We ran LAK on rock-salt CaTe (space group Fm-3m) and found that its bulk modulus is 45 GPa. Experimentally, it has a bulk modulus of 42 GPa (rock-salt).
When the (010) surface of Mn3As2 (space group C2/m) (6.9 Å film) is calculated with DFT-PBEsol, the work function is 4.48 eV.
When a monoclinic CoIrSi2(1 0 0) slab (space group P21) (film thickness 4.6 Å) is calculated with revPBE (remark: doubtful: the gap is so narrow that the bands may be crossed or inverted), the calculated smallest direct gap is 0.244 eV.
We ran DFT-PBE on orthorhombic Ge5Si (space group Imm2) and found that its lattice constant a is 4.042 Å, its lattice constant b is 12.12 Å, its lattice constant c is 5.707 Å, its density is 4.650 g/cm³, its mean distance to the nearest neighbour is 2.453 Å and its shortest distance between two atoms other than H is 2.432 Å.
We ran LAK on BaPCl (space group Cc) and found that its hole mass (harmonic mean over directions) is 1.240 m_e.
We ran PBE+D3(BJ) on a two-dimensional crystal of O1-CoO2 (layer number N = 1) and found that its work function is 7.64 eV.
When an orthorhombic ordered Cs0.5Rb0.5O(1 0 0) slab (space group Imm2) (film thickness 4.2 Å) is calculated with PBE+D3 (remark: doubtful: it includes the strain energy of another functional's geometry), the surface energy is 0.43 J/m2.
When neutral V_Si in stishovite (SiO2) (O-rich limit, 24-atom supercell) is calculated with WC (remark: doubtful: it includes the strain energy of another functional's geometry), the formation energy is 5.89 eV.
We ran DFT-PBEsol on an epsilon-InAu3(1 0 0) slab (film thickness 7.1 Å) and found that its mean distance to the nearest neighbour is 2.910 Å, its distance between the film's outermost nuclei is 5.057 Å and its shortest distance between two atoms is 2.874 Å.
When Cd_Ag (site 1 of 2) in tetragonal Ag3AsSe4 (space group I-42m) (substituted fraction x = 1/12) is calculated with DFT-PBEsol, the calculated widest gap near the Fermi level is 0.719 eV and the calculated gap between filled and empty levels is 0.000 eV.
We ran PET-OMAD-S (machine-learned potential) on neutral V_S (site 7 of 8) in trigonal Sn2ReMoS8 (space group P3m1) (supercell size: 36 atoms, reference: pure elements) (remark: doubtful: it includes the strain energy of another functional's geometry) and found that its formation energy is 1.15 eV.
When the (111) surface of In (space group Im-3m) (7.7 Å film) is calculated with DFT-r2SCAN, the work function is 3.96 eV. Experimentally, In (I4/mmm) has a work function of 4.1 eV.
We ran DFT-PBE on Si substituting for P in CsH2PO4 (space group P21/m) (1 in 4) and found that its substitution energy is 0.74 eV.
When a two-dimensional crystal of rhombohedral YCl (space group R-3m) (3-layer-thick film) is calculated with LDA (VWN), the density of states at the Fermi level is 1.951 states/eV per atom.
We ran DFT (LDA) on Ba2SrHf3O9 (space group Cmmm) (remark: doubtful: it includes the strain energy of another functional's geometry) and found that its formation energy is -3.70 eV/atom.
We ran HSEsol on a two-dimensional crystal of rhombohedral SnSb2Te4 (space group R-3m) (2-layer-thick film) and found that its calculated band gap is 0.56 eV.